Computed values

| Formula | Space group | System | Method | Remark | Formation energy [eV] |
|---|---|---|---|---|---|
| In3Ga2P2As3 | Cm | neutral P-on-As antisite (next to 3 Ga and 1 In), 30-atom cell, from the pure elements | r²SCAN+D3(BJ) | - | -0.01 |
| In6P5Sb | P3m1 | neutral In vacancy (site 4 of 6), 36-atom cell, from the pure elements | DFT (r2SCAN) | - | 4.37 |
| MgLa2Cu2 | P4/mbm, no. 127 | neutral Cu_Mg center, 30 atoms per supercell, pure elements as reference | BEEF-vdW | doubtful: it includes the strain energy of another functional's geometry | 0.27 |
| Sc3Zr3FeBi2 | P-62m | neutral Sc-on-Zr antisite, 27-atom cell, from the pure elements | MACE-MPA-0 (machine-learned potential) | - | -0.11 |
| Ca2AgGa5 | P21/m | neutral C interstitial, 32-atom cell, from the pure elements | PET-OMat-S (machine-learned potential) | - | 2.66 |
| Mn3PtN | P-4m2 | neutral Pt-on-Mn antisite (site 2 of 2), 40-atom cell, from the pure elements | MACE-MPA-0 (machine-learned potential) | - | 1.30 |
| Co3Ni4Al7 | Pm, no. 6 | neutral V_Co center (site 2 of 3), 28 atoms per supercell, pure elements as reference | hybrid DFT (HSE06) | doubtful: it includes the strain energy of another functional's geometry | 0.77 |
| Mg4RhPd2Ag | R-3m, no. 166 | neutral V_Ag center, 32 atoms per supercell, pure elements as reference | TM | - | 0.69 |
| Sr3Pt4Zn4 | Immm, no. 71 | neutral Zn_Pt center (3-fold site), 33 atoms per supercell, pure elements as reference | AM05 | doubtful: it includes the strain energy of another functional's geometry | 0.92 |
| Cd8S7Se | R3m | neutral H interstitial, 48-atom cell, from the pure elements | PET-OMat-S (machine-learned potential) | - | 1.02 |
| ordered InAs0.25Sb0.75 | Pmm2, no. 25 | neutral H_i center, 32 atoms per supercell, pure elements as reference | PBEsol+D3(BJ) | doubtful: it includes the strain energy of another functional's geometry | 1.13 |
| SrAuO2 | C2/m, no. 12 | neutral V_O center (5-fold site), 24 atoms per supercell, pure elements as reference | r²SCAN+rVV10 | doubtful: it includes the strain energy of another functional's geometry | 2.68 |